* gamma-calcium orthosilicate, -1.5% biaxial strain in the (001) plane: CHGNet 0.3.0 (machine-learned potential) ΔE vs. the undeformed cell 2.501 meV/atom, average of the two in-plane principal stresses (tension taken as positive) -1.943 GPa
* Ba2TiSnO6 in Pmm2, no. 25, +1.5% uniaxial strain along [001]: rigid-ion Morse (force field) (remark: doubtful) ΔE vs. the undeformed cell 1.579 meV/atom, σ (uniaxial, tension positive) 2.485 GPa
* ZB indium monophosphide, +2% biaxial strain in the (001) plane: PET-OMat-S (machine-learned potential) ΔE vs. the undeformed cell 5.126 meV/atom, average of the two in-plane principal stresses (tension taken as positive) 1.554 GPa
* ordered AlSe0.5S0.5 in Pmn21, no. 31, -1.6% uniaxial strain along [100]: GGA-PBE ΔE vs. the undeformed cell 1.730 meV/atom, σ (uniaxial, tension positive) -1.346 GPa
* IrCuAl3 in P3m1, no. 156, -3.6% biaxial strain in the (10-10) plane: PET-MAD-S 1.6 (machine-learned potential) ΔE vs. the undeformed cell 36.72 meV/atom, average of the two in-plane principal stresses (tension taken as positive) -11.40 GPa
* AuIn4 in Ccce, no. 68, +2% biaxial strain in the (010) plane: vdW-DF2 (remark: doubtful) ΔE vs. the undeformed cell 2.837 meV/atom
* rutile germanium oxide in P42/mnm, no. 136, +2.4% biaxial strain in the (001) plane, other dimensions held: r²SCAN ΔE vs. the undeformed cell 15.38 meV/atom, average of the two in-plane principal stresses (tension taken as positive) 10.16 GPa
* RbYOTe in Pmm2, no. 25, -2.25% biaxial strain in the (001) plane: GGA-PBEsol ΔE vs. the undeformed cell 5.295 meV/atom, average of the two in-plane principal stresses (tension taken as positive) -1.086 GPa
* LuBa2Cu3O6 in P4/mmm, no. 123, -2.4% biaxial strain in the (001) plane, other dimensions held: PET-MAD-S 1.6 (machine-learned potential) ΔE vs. the undeformed cell 19.00 meV/atom, average of the two in-plane principal stresses (tension taken as positive) -9.261 GPa
* HfCoNiSi2 in I-4m2, no. 119, -0.75% biaxial strain in the (100) plane: PET-OMat-S (machine-learned potential) ΔE vs. the undeformed cell 1.356 meV/atom, average of the two in-plane principal stresses (tension taken as positive) -2.130 GPa
* niobium monophosphide in I41md, no. 109, +3% uniaxial strain along [001], other dimensions held: GGA-PBE ΔE vs. the undeformed cell 11.22 meV/atom, σ (uniaxial, tension positive) 7.347 GPa
* zinc-blende CdS in F-43m, -1.5% uniaxial strain along [001]: PW91 ΔE vs. the undeformed cell 0.497 meV/atom, σ (uniaxial, tension positive) -0.360 GPa
* ordered SnS0.2Te0.8 in I4/mmm, no. 139, -1.5% uniaxial strain along [001]: GGA-PBE ΔE vs. the undeformed cell 2.526 meV/atom, σ (uniaxial, tension positive) -1.769 GPa
* AlBNP in P-6m2, no. 187, +3% shear strain between [1-100] and [11-20]: PBE+D3(BJ) ΔE vs. the undeformed cell 5.504 meV/atom, shear stress σ_s 4.198 GPa
* carbon, two-dimensional crystal, -1% uniaxial strain in its plane, at right angles to a shortest lattice vector: GFN1-xTB (tight binding) (remark: doubtful: the k-mesh, or the interpolation on it, may be too coarse) ΔE vs. the undeformed cell 2.407 meV/atom, uniaxial stress (tension positive) -3.244 N/m
* lithium tetrachlorogallate in C2/m, no. 12, -1.5% uniaxial strain along [010]: PBE+D3(BJ) ΔE vs. the undeformed cell 1.044 meV/atom, σ (uniaxial, tension positive) -1.001 GPa